Computed values

binary-encounter-Bethe (BEB) theory on G0W0 levels//ωB97X-D3(BJ) predicts that gaseous Si(tBu)F3 (name: (tert-butyl)trifluorosilane) (remark: not checked against measurements) has a k_iz (Maxwellian, T_e = 2 eV) of 1.3e-16 m³/s, a k_iz (Maxwellian, T_e = 3 eV) of 1.6e-15 m³/s, a k_iz (Maxwellian, T_e = 5 eV) of 1.4e-14 m³/s and a k_iz (Maxwellian, T_e = 10 eV) of 9e-14 m³/s. r²SCAN-D4//ωB97X-D3(BJ) predicts that the gas-phase DEA channel WOCl4(py) + e⁻ → Cl⁻ + WOCl3(py) (py: pyridine) (remark: not checked against measurements) has a reaction threshold energy from thermochemistry at 0 K of -0.96 eV. binary-encounter-Bethe (BEB) theory on G0W0 levels//ωB97X-D3(BJ) predicts that gaseous MoH(CO)2 (name: dicarbonylhydridomolybdenum) (remark: not checked against measurements) has a 50 eV total electron ionisation (EI) cross-section of 12.9 Å², a 70 eV total electron ionisation (EI) cross-section of 13.6 Å², a 100 eV total electron ionisation (EI) cross-section of 13.3 Å², a 200 eV total electron ionisation (EI) cross-section of 10.8 Å², a 500 eV total electron ionisation (EI) cross-section of 6.49 Å² and a 1000 eV total electron ionisation (EI) cross-section of 3.97 Å². BEEF-vdW on rev-vdW-DF2 geometries gives an ordered monolayer of the aminosilane C16H34F3NSi (O-H* + R-SiMe2(NMe2) → O-SiMe2R* + HNMe2, R = 12,12,12-trifluorododecyl) on hydroxyl-terminated α-Al2O3(0001) (bridging OH, 15.3 nm⁻²) (remark: not checked against measurements; a small difference, which magnifies errors) a reaction energy per additional molecule as coverage goes from 2.04 to 2.56 nm⁻² (negative if favourable) of -0.5 eV and a reaction energy per additional molecule as coverage goes from 2.56 to 3.41 nm⁻² (negative if favourable) of 3.8 eV. HSE06 ΔSCF on r²SCAN geometries predicts that a Ga atom (with a share of the trapped electrons; neighbours O at 1.89, 2.05 and 2.08 Å; H at 2.08 Å; nearest metal Ga at 2.77 Å; 1.44 Å from the defect) at an O vacancy holding one H (charge -1; as H on metal; the missing O was bonded to 4 Ga; nearest metals Ga at 1.4 Å, Ga at 1.8 Å, Ga at 2.3 Å, Ga at 2.5 Å and Ga at 3.3 Å) in amorphous In-Ga oxide (In:Ga = 1:5) (remark: not checked against measurements; a learned potential made the glass; it may ionize in a larger cell; metals trap two of the electrons, and in HSE06 such forms are almost never as stable as charge +1; without the cell's charged background, about 0.2 eV higher per unit of positive charge) has a Ga 2p XPS binding energy shift vs. the mean over Ga atoms in the defect-free film of -0.86 eV. rev-vdW-DF2 predicts that the reaction Mo(PhMe)2* → Mo(cyclo[C(CH2)CHCHCHCHCH])(PhMe)* + H* on Mo(110) precovered with 9.1 O per nm² (1.75 nm² cell) (remark: this method puts whole depositions too far uphill; includes a transfer of charge that depends on the cell, and is probably overstated) has a reaction energy with each species adsorbed separately of -1.52 eV. r²SCAN+rVV10 gives an O atom (in C4H13HfO4; bonded to C and Hf; one of 3 alike) of reacted Hf(OMe)4 (turned into C4H13HfO4 (with H from the slab, on O)) on amorphous SiO2 slab with 2.1 –OSiMe3/nm² and 2.1 OH/nm² on its surface (coverage 0.69 per nm²) (remark: one small patch, and a learned potential made the glass; the surface is metastable, as it has a lower form; other products may be lower) a bond length d(O-C) of 1.40 Å, a bond length d(O-Hf) of 1.93 Å and a Δz above the uppermost heavy atom of the adsorbate-free surface of -1.6 Å. HSE06 ΔSCF predicts that an N atom (bonded to 3 Si at 1.75 to 1.88 Å; 2.9 Å from the defect's centre; 2.0 Å into the amorphous Si4O5N2 from the interface) at an N vacancy (charge 0; spin moment 1 μB; 1.6 Å into the amorphous Si4O5N2 from the interface) in a stack of Si4O5N2 on (001)-oriented Si (remark: atoms' shifts narrowly missed their lab check; one small model of the interface; the mean of any spin-split line; the carrier is trapped on other atoms nearby) has a ΔE_B(N 1s) relative to the same atom in the defect-free system of 0.10 eV. PBEsol predicts that an adsorbed Pd monomer at a type-B step (triangular microfacet) on Rh(111) (remark: the same calculation in r2SCAN+rVV10 missed its lab check on barriers) has a terrace migration energy for hopping, upper terrace of 0.148 eV, a ledge diffusion barrier, hopping at the foot of the step of 0.625 eV, an interlayer hopping barrier E_a, upper step edge → lower terrace of 0.616 eV, a Schwoebel barrier for hopping over the step edge (descent saddle less terrace saddle) of 0.492 eV, a step-descent barrier by exchange, from the upper step edge of 0.657 eV and an ES barrier for descent by exchange, E_saddle(step) − E_saddle(terrace) of 0.532 eV. HSE06 predicts that V_O with added H near the a-Hf0.5Zr0.5O2/a-SiO2 interface (0.3 Å into the amorphous Hf0.5Zr0.5O2 from interface 1) (remark: one site in one model; a lower structure may be missing; not checked against measurements) has a passivation reaction energy referenced to H2 molecules, with the Fermi level at mid-gap of amorphous Hf0.5Zr0.5O2 (negative = exothermic) of -0.33 eV. RPBE//r²SCAN+rVV10 predicts that the etch reaction CoF2(s) + CH4(g) → CoF(CH3)(g) + HF(g) of CoF2 (bulk) in P42/mnm (remark: only r2SCAN+rVV10 has a lab check's verdict; its electronic state is in doubt) has a ΔE_rxn per atom removed (overall reaction) of 2.87 eV. harmonic transition-state theory on rev-vdW-DF2 gives the reaction Hf(cyclo[C(CH2)CHCHCHCH])(CH3O)(MeCp)(CH3)* → Hf(CH3O)(MeCp)(CH3)* + cyclo[C(CH2)CHCHCHCH]* on Hf/N-terminated HfN(100) (remark: this method missed its lab check on barriers; an adsorbate's ring lies on the surface, and has nearly left its metal; the saddle has no imaginary mode on a rigid slab) a decadic logarithm of the forward rate coefficient in s⁻¹ at 200 °C of 9.4, a decadic logarithm of the forward rate coefficient in s⁻¹ at 300 °C of 10.1 and a decadic logarithm of the forward rate coefficient in s⁻¹ at 400 °C of 10.6. TASK gives interstitial O near the interface of SiO2 with the ±c faces of 4H-SiC (2.2 Å into the 4H-SiC from interface 2, the C face, (000-1), of 4H-SiC against SiO2, bonded to 3 Si at charge +2, bonded to 1 C + 2 Si at charge -2) (remark: one site in one model; involves a charge that breaks a bond of the interface's own; the same calculation in HSE06 missed its lab check) a (0/-2) charge transition level above the VBM of 4H-SiC of 2.56 eV. CCSD(T)//ωB97X-D3(BJ) predicts that the gas-phase dissociation Ga(SMe)3 → Ga(SMe)2 + SMe (remark: not checked against measurements) has a bond dissociation energy at 0 K of 3.42 eV. PBEsol on r²SCAN geometries gives vacancy-mediated Ca diffusion in Nb2N in P-31m (on Nb's site, paired with a vacancy of Nb, rich limits set by the pure elements or spontaneous vacancies, ignoring other compounds) (remark: the same calculation in r2SCAN missed its lab check; diffusion in real samples may be far faster) a Q with thermal equilibrium vacancies (Nb-rich limit) of 6.46 eV and a Q with thermal equilibrium vacancies (N-rich limit) of 4.85 eV. r²SCAN + dilute-defect thermodynamics predicts that Al6Re in Cmcm (0.2 at.% excess Re) (remark: this method missed its lab check on diffusion in compounds; a lower path may exist; may not be converged with the cell's size) has an apparent activation energy for diffusion parallel to c by the Re vacancy mechanism at 300 °C, formation and migration energies combined of 7.08 eV. PBEsol ΔSCF on r²SCAN+rVV10 geometries predicts that a surface O atom (bonded to 2 H and Hf; donating an H bond to O; 0.1 Å below the adsorbate-free surface's top heavy atom) beside reacted SiI4 (split into I3Si (on O) and I (on Hf)) on amorphous HfO2 with 6.7 OH per nm² (coverage 0.84 per nm²) (remark: its lab check passed, but had no case like this; one small patch, and a learned potential made the glass; other products may be lower) has an O 1s core-level binding energy (CLBE, from the surface's pre-adsorption vacuum level, aligned to one measured peak) of 538.35 eV and an O 1s BE shift from the substrate signal of 3.84 eV. r²SCAN+rVV10 predicts that a C atom (in CH4InO; bonded to 3 H and In) of the adsorbed product of the step O-InMe2* + H2O → O-InMe(OH)* + CH4 (earlier: InMe3 binds at O-H and loses Me as CH4) on bixbyite-phase In2O3(111) after hydroxylation, with 3.4 OH/nm² in bridging positions (coverage 0.56 per nm²) (remark: the product may have lower forms) has a bond length d(C-H) of 1.09 Å, a bond length d(C-In) of 2.14 Å and a Δz above the uppermost heavy atom of the adsorbate-free surface of 2.9 Å. PBE0-D3(BJ)//ωB97X-D3(BJ) predicts that the GaH2⁻ channel of dissociative electron attachment to gaseous GaH2(hmds), with loss of neutral hmds (hmds: bis(trimethylsilyl)amido) (remark: not checked against measurements) has a reaction threshold energy from thermochemistry at 0 K of 2.85 eV. r²SCAN+rVV10//rev-vdW-DF2 predicts that the reaction Ni(EtCp)2(g) + 11/2 [AlH(CH3)2]2(g) → NiAl3(s) + 2 Al(EtCp)(CH3)2(g) + 6 Al(CH3)3(g) + 11/2 H2(g) (remark: this method missed its lab check, putting depositions too far uphill) has a reaction energy (electronic) of 1.30 eV, a Gibbs free energy of reaction at 200 °C and 1 bar partial pressure of each gas of -3.70 eV, a Gibbs free energy of reaction at 300 °C and 1 bar partial pressure of each gas of -4.66 eV and a Gibbs free energy of reaction at 400 °C and 1 bar partial pressure of each gas of -5.62 eV. HSE06 gives a nearest-neighbor Mg_Si–Si_N pair in beta-Si3N4 in P6_3/m (on the N site with 3 Si neighbours at a mean 1.74 Å, net spin 1 μB at charge +2 and 0 μB at charge +1, in a metastable form at charge +1) (remark: it has rearranged away from the named sites) a trap level E_t − E_v (2+/1+) of 3.11 eV and a trap depth E_c − E_t (2+/1+) of 2.66 eV. ωB97M-V//ωB97X-D3(BJ) gives the gas-phase dissociative electron attachment e⁻ + Sn(hmds)(OH) → Sn(hmds)⁻ + OH (hmds: bis(trimethylsilyl)amido) (remark: not checked against measurements) a reaction threshold energy from thermochemistry at 0 K of 2.93 eV. r²SCAN+rVV10 predicts that the clean W-terminated WC(0001) surface with an adsorbed Mn_5 cluster (unreacted with the surface) (remark: this method missed its lab check) has an energy change on going from the flat-lying to the heaped or upright form of 1.07 eV. HSE06+D3(BJ)//r²SCAN+rVV10 predicts that Mg_2 on single-layer MoSe2 (unreacted with the surface) (remark: the same calculation in r2SCAN+rVV10 missed its lab check) has an energy change on going from the flat-lying to the heaped or upright form of 0.35 eV. rev-vdW-DF2 predicts that cleavage of CH2C* into CHC* + H* on a D0₂₃ ZrAl3(110) slab terminated by Al (remark: this method missed its lab check) has an E_a from the adsorbed reactant of 1.20 eV. r2SCAN predicts that Ni at the coincidence interface of Ru(0001) with TiN(001) (one solute atom per 1.01 nm², matched at 16:11 surface cells, rotated by 4.3°, TiN strained by 3.1% and -0.2%) (remark: not checked against measurements; an idealized interface, with no sites tried inside the TiN) has a free-surface segregation energy in ruthenium, solute on the Ru fracture surface, referenced to a bulk substitutional site (negative if bound) of -0.46 eV. HSE06 ΔSCF on r²SCAN geometries gives a nearest-neighbor Cl_O–S_O pair in beta-Ga2O3 in C2/m (charge +1, on the O site with 3 Ga at 1.84 to 1.94 Å, atom: Ga with 4 O at 1.90 to 2.07 Å, 1 S at 2.29 Å and 1 Cl at 2.47 Å, 2.3 Å from the defect) (remark: such values missed their lab check, which had only other elements) a Ga 2p core-level shift relative to the same site in the perfect crystal of 0.71 eV and a Ga 2p BE shift referenced to the mean over Ga sites in the pristine host of 0.66 eV. LAK ΔSCF on r²SCAN geometries gives an O atom (of a hydroxyl; neighbours Zn at 1.99 Å (which has 4 O), Zn at 2.04 Å (4 O), Zn at 2.07 Å (5 O); H at 0.999 Å; 1.0 Å from the defect) at interstitial H (charge +1; as a hydroxyl; nearest metals Zn at 2.3 Å, Zn at 2.4 Å, Zn at 2.6 Å, Zn at 2.7 Å and Zn at 2.8 Å) in amorphous In-Zn oxide (In:Zn = 1:5) (remark: a learned potential made the glass; includes a lasting rearrangement of the glass; without the cell's charged background, about 0.2 eV higher per unit of positive charge) an O 1s XPS binding energy shift vs. the mean over O atoms in the defect-free film of 1.01 eV. ωB97M-V/C-PCM//B3LYP-D4 gives Cd-S bond breaking by HBr(aq) in CdS modeled as a Cd(OH)(H2O)2-SH cluster (3 further explicit waters, etchant at 1 mol/L, its parts already together, a path on which the metal first binds the new group) (remark: this method missed its lab check; the metal has fewer neighbors than in many solids, so may react far more easily than its film; the metal may hold too few waters; ωB97M-V's barriers on metals are below measured ones) an effective activation Gibbs energy at 25 °C (maximum rise above the lowest preceding minimum, reactants included) of 49.2 kJ/mol and a lg(k/s⁻¹) per bond from Eyring theory at 25 °C and c(preassociated etchant) = 1 mol/L of 4.2. r2SCAN predicts that Zn2SnO4 (P4122), with 6.25% of Zn replaced by Hf (1.5 × 10^21 cm^-3) (periodic array of neutral dopants, site beside 6 O, at the undoped r2SCAN lattice, site symmetry 2) (remark: not checked against measurements; another form is close in energy, and other methods may prefer it) has a mean radius R_1 of the first coordination shell of Hf of 2.080 Å, a shortest bond length around Hf of 2.011 Å, a d_max(Hf–NN) of 2.159 Å, a shift of Hf away from its nominal lattice site of 0.05 Å, a mean NN distance d_NN of the replaced atom (undoped host) of 2.123 Å and a mean normal strain (ε_xx + ε_yy + ε_zz)/3 on freeing the cell of 0.873 %. r2SCAN predicts that an O atom (bonded to 3 Ga; 2.82 Å from the defect) at an O vacancy with one H 2.6 Å away (charge -1; as H on metal; the missing O was bonded to 1 In and 2 Ga; the metals nearest to the vacant site are Ga at 1.4 Å, In at 1.9 Å, Ga at 2.1 Å, Zn at 3.1 Å and Ga at 3.4 Å) in amorphous In-Ga-Zn-O (In:Ga:Zn = 1:4:1) (remark: such values missed their lab check; a learned potential made the glass; metals trap two of the electrons, and in HSE06 such forms are almost never as stable as charge +1) has a ¹⁷O QCC (C_Q) of 4.77 MHz and an EFG asymmetry parameter η of 0.77. LAK on r²SCAN geometries predicts that an O atom (bonded to 2 In and 2 Zn; 3.15 Å from the defect) at an O vacancy (charge 0; the missing O was bonded to 3 In; nearest metals In at 1.3 Å, In at 1.7 Å, In at 3.4 Å, Zn at 3.5 Å and In at 3.5 Å) in amorphous In-Zn-O with In:Zn = 2:1 (remark: such values missed their lab check; a learned potential made the glass; the structure isn't a minimum in HSE06; it may ionize in a larger cell; includes a lasting rearrangement of the glass) has a ¹⁷O QCC (C_Q) of 2.16 MHz.